Q: What does r2SCAN+rVV10 give for Si20.8Al11.5B3.6O64.2 glass (remark: a learned potential made the glass; this method failed its lab check; its conductivities tend to be low)?
A: The Allen–Feldman thermal conductivity κAF at T = 600 K is 1.13 W/(m K).

Task: estimate the r2SCAN+rVV10 result for Al2TiO5 glass (remark: a learned potential made the glass).
Answer: isochoric specific heat capacity from harmonic phonons at 500 K 0.929 J/(g K) and isochoric specific heat capacity from harmonic phonons at 600 K 0.975 J/(g K)

Task: estimate the r2SCAN+rVV10 result for Bi-doped Ta2O5 glass (19 cation % Bi) (remark: a learned potential made the glass).
Answer: density 7.761 g/cm³, Young's modulus (Y) 80.222 GPa, mean cationic coordination number ⟨CN⟩ 5.661, average bond length 2.028 angstrom and per-atom formation energy -2.796 eV atom⁻¹

Task: estimate the r2SCAN+rVV10 result for amorphous Al56Hf34Ti10 oxide (remark: a learned potential made the glass).
Answer: density 5.86 g/cm³

Task: estimate the hybrid DFT (HSE06) result for a C interstitial defect in Ta2O5 glass (avg. over sites) (remark: this method failed its lab check; a learned potential made the glass; often metastable).
Answer: ε(-/3-) − Ev 4.05 eV and Ec − ε(-/3-) 0.83 eV

Task: estimate the r2SCAN+rVV10 result for Al32.3Zr10.2O34.5N23 glass (remark: a learned potential made the glass).
Answer: density 3.850 g/cm³, Young's modulus (Y) 173.141 GPa, mean cationic coordination number ⟨CN⟩ 4.607, average bond length 1.937 angstrom and per-atom formation energy -2.498 eV atom⁻¹

Task: estimate the DFT (r2SCAN) result for Br on O's site in amorphous Si2N2O (mean over sites) (remark: the same calculation in HSE06 failed its lab check in oxides; a learned potential made the glass).
Answer: ε(+/0) − Ev 1.93 eV, ε(0/-) − Ev 1.75 eV and ε(+/-) − Ev 1.84 eV

Q: What does r2SCAN+rVV10 give for Si21.8Mg7.6Ti4.4B2.5O63.7 glass (remark: a learned potential made the glass)?
A: The density is 2.608 g/cm³, the Young's modulus (Y) is 77.204 GPa, the mean cationic coordination number ⟨CN⟩ is 4.218, the average bond length is 1.746 angstrom and the per-atom formation energy is -2.970 eV atom⁻¹.